Q: What does PBE0-D3(BJ) on r2SCAN+rVV10 geometries give for the reaction Ta-O + NH3 → Ta-NH2 + H-O of one molecule with one Ta-O bond in Ta₂O₅ in non-crystalline form (for one representative 2.02 Å Ta–O bond, attacked Ta coordinated by 6 O, leaving O by 2 Ta, Ta–O–Ta angle 167°) (remark: the same calculation in r2SCAN+rVV10 missed its lab check on reaction energies; a learned potential made the glass; other bonds change too; the search is unsure in glasses with a metal; the attacked bond doesn't fully break)?
A: The reaction energy relative to the gas-phase molecule and the pristine glass (negative = exothermic) is 0.89 eV.